Calculated properties

AgSnBi in R-3m, no. 166; hybrid DFT (HSE06); density of states N(E) averaged over approximately E_F ± 0.2 eV: 0.228 states/eV per atom
Y2Pd5Ag in I4/mmm, no. 139, neutral Y on the Ag site (Y(Ag)), 32-atom cell, from the pure elements; PET-OMat-S (machine-learned potential); formation enthalpy: 0.65 eV
Ba6AlIn3O12 in Amm2, no. 38; r²SCANh; calculated band-gap energy: 2.02 eV
Cd7Se5Te2 in R3m, no. 160, Li on the Cd site (Li(Cd)) (site 7 of 7), 1 in 21; hybrid DFT (HSE06); calculated gap between the highest occupied and lowest unoccupied levels: 0.000 eV
InGaS2 in P63mc, no. 186; r²SCAN+D3(BJ); calculated minimum direct band gap: 1.498 eV
InAlTe3 in R3m, no. 160, two-dimensional crystal, 2 layers; DFT (r2SCAN) (remark: doubtful); workfunction: 5.41 eV
Be4B in P4/nmm, no. 129, (100) slab, 6.7 Å film; hybrid DFT (HSE06); density of states N(E) averaged over approximately E_F ± 0.2 eV: 0.145 states/eV per atom
CuAl4 in R-3m, no. 166; DFT (PBEsol); elastic constant C33: 166.2 GPa; elastic constant C44: 38.62 GPa; ν_H: 0.328; polycrystalline longitudinal sound velocity: 6.165 km/s; S-wave velocity of the polycrystalline material: 3.120 km/s; elastic Debye temperature θ_D: 421.8 K
NbWMoSe6 in Cm, no. 8, Bi on the Se site (Bi(Se)) (site 3 of 6), 1 in 18; optB88-vdW; density of states N(E) averaged over approximately E_F ± 0.4 eV: 0.381 states/eV per atom
LaAgCu in C2/m, no. 12, (001) slab, 11.5 Å film; r²SCAN+SOC; density of states N(E) averaged over approximately E_F ± 0.2 eV: 0.638 states/eV per atom
Zr2TiSn2Se10 in C2/m; HSE06+D3; calculated band-gap energy: 0.85 eV
LaPt3Al2 in P6/mmm, no. 191; DFT (PBEsol); density of states N(E) averaged over approximately E_F ± 0.4 eV: 0.374 states/eV per atom